At the the study of adsorption in BEEF-vdW (on RPBE's structures) level, a (10-11)-oriented SmPtP surface in P-6m2 (slab: large) shows a spread of the adsorption energy of C over BEEF-vdW's ensemble of 0.15 eV, a spread of the adsorption energy of O over BEEF-vdW's ensemble of 0.25 eV and a spread of the adsorption energy of C less that of O over BEEF-vdW's ensemble of 0.35 eV.

At the the study of adsorption in BEEF-vdW (on RPBE's structures) level, a (0 0 1)-oriented YNi₄Si surface in Cmmm (slab: large) shows a spread of the adsorption energy of C over BEEF-vdW's ensemble of 0.33 eV, a spread of the adsorption energy of O over BEEF-vdW's ensemble of 0.35 eV and a spread of the adsorption energy of C less that of O over BEEF-vdW's ensemble of 0.44 eV.